First-principles data

Q: What does the RPA on formation and cohesion (on r²SCAN's orbitals) give for InNiMg4 (Immm, #71)?
A: The cohesive energy E_coh from ACFDT-RPA is 2.15 eV per atom.

Q: What does the RPA on formation and cohesion (on r²SCAN's orbitals) give for Sc2AsSe (R-3m, #166)?
A: The cohesive energy E_coh from ACFDT-RPA is 4.93 eV per atom.